Q: What does GGA-PBE give for rhombohedral ordered Ge$_{0.1}$Si$_{0.9}$ (R3m, #160) (-1.5% (0001) biaxial strain)?
A: The strain energy E$_s$ is 6.135 meV per atom and the average of the two in-plane principal stresses (tension taken as positive) is -3.237 GPa.

Task: estimate the MACE-MPA-0+D3(BJ) (machine-learned potential) result for rhombohedral ordered Hg$_{0.5}$Zn$_{0.5}$Te (R3m, #160).
Answer: isotropic shear modulus μ (Hill approximation) 15.48 GPa, VRH Young's modulus 41.71 GPa, elastic stiffness constant C$_{11}$ 70.23 GPa, elastic stiffness constant C$_{12}$ 34.90 GPa, elastic stiffness constant C$_{13}$ 29.32 GPa and elastic stiffness constant C$_{33}$ 82.68 GPa

Task: estimate the GFN1-xTB (tight binding) result for rhombohedral GeBi$_2$Te$_4$ (R3m, #160) (+1.5% (0001) biaxial strain).
Answer: strain energy E$_s$ 2.198 meV per atom and average of the two in-plane principal stresses (tension taken as positive) 0.819 GPa

Task: estimate the PET-MAD-S 1.6 (machine-learned potential) result for GeSi2O6 (C222) (at 3 GPa).
Answer: mean atomic volume 14.2 Å^3/atom